Computed values

| crystal | functional | volume per atom [Å³/atom] |
|---|---|---|
| 2H-tin(IV) sulfide | r²SCAN+D3(BJ) | 22.9 |